Calculated properties

According to HSE06 on r2SCAN+rVV10 geometries, a vacancy of N at the 180° domain wall on (21-30) in wurtzite AlN (an IDB* with a kink every 2½ cells, whose step moves those kinks, charge +3, one defect per 123 Å² of wall) (remark: not checked against measurements; uncorrected for its images' field, which can attract the wall) has an E<sub>b</sub> (wall step through the defect, easier direction) of 0.288 eV, an activation energy for the domain wall to step through the defect (harder direction) of 0.290 eV, an overall activation energy for the domain wall to cross the defect, easier direction of 1.997 eV and a highest overall energy barrier for domain-wall motion past the defect in the harder direction of 2.404 eV.

At the rev-vdW-DF2 level, one Pd atom on free-standing monolayer 1H-TaS2 with O in place of one S of the upper face (at the transition state for passing through) shows a deformation energy of the sheet of 4.14 eV.

At the PBEsol ΔSCF on HSE06 geometries level, a Si atom (bonded to 1 O at 1.61 Å, 1 N at 2.02 Å and 2 Si at 2.39 to 2.54 Å; 3.9 Å from the defect's centre; 0.5 Å into the amorphous Si4O5N2 from the interface) at a Si vacancy (charge 0; 1.8 Å into the Si from the interface) in a stack of Si(001) with an overlayer of Si<sub>4</sub>O<sub>5</sub>N<sub>2</sub> (remark: atoms' shifts narrowly missed their lab check; one small model of the interface; atoms move off their sites; the frozen core made Si's shifts 12% too large in test molecules) shows a Si 2p core-level shift relative to the same atom in the defect-free structure of 0.48 eV, a contribution of initial-state effects to the silicon 2p XPS shift compared with the same atom without the defect of 0.70 eV and a Si 2p chemical shift due to final-state effects, relative to the same atom in the defect-free system of -0.22 eV.

According to HSE06, a substitutional Ge impurity at the Si site paired with a N vacancy in beta-Si<sub>3</sub>N<sub>4</sub> (on the N site with 3 Si neighbours at a mean 1.73 Å, net spin 0 μB at charge +1 and 1 μB at charge 0, in a metastable form at charge +1) (remark: from an extrapolated curve; such barriers missed their lab check, and real ones can be far lower) has a ΔE<sub>b</sub> for electron capture, q = +1 (classical, from potential energy curves along the configuration coordinate) of 1.14 eV.

According to PBEsol on rescaled r2SCAN geometries, a free-standing 0.85 nm thick (001) film of TiSi<sub>2</sub> (Fddd) (with a the shortest axis and c the longest, 4 atomic layers) (remark: this method missed its lab check on elements' work functions) has a work function of 3.72 eV.

At the r2SCAN level, a Zn atom (neighbours O at 1.90, 2.01, 2.02 and 2.05 Å; nearest metal In at 2.97 Å; 4.91 Å from the defect) at an O vacancy (charge +1; the missing O was bonded to 1 In and 3 Zn; nearest metals In at 1.7 Å, Zn at 2.2 Å, Zn at 2.4 Å, Zn at 2.9 Å and Zn at 3.3 Å) in amorphous In-Zn mixed oxide with a molar In-to-Zn ratio of 1:1 (remark: a learned potential made the glass; it may ionize in a larger cell; this form is never the stable one in HSE06) shows a local s spin magnetization inside the PAW sphere of 0.002 electrons, an atomic p spin population (PAW sphere) of 0.002 electrons and a local d spin magnetization in the PAW sphere of 0.002 electrons.

According to optB88-vdW//r2SCAN+rVV10, MoF6 adsorbed on methylated amorphous SiO2 (a model of SiOCH), with 2.8 Si-CH3 and 1.4 OH per nm² (1.45 nm² cell) (remark: not checked against measurements; one patch of a glass that a learned potential made; the slab may have a lower form) has a non-dissociative adsorption energy (negative if bound) of -0.63 eV.

At the ωB97M-V//ωB97X-D3(BJ) level, the gas-phase dissociation iPrCpH → C8H11 (SMILES C[C](C)C1=CC=CC1) + H (parent molecule: 1-isopropylcyclopentadiene) (remark: not checked against measurements) shows a bond dissociation energy (BDE) at 0 K of 3.25 eV.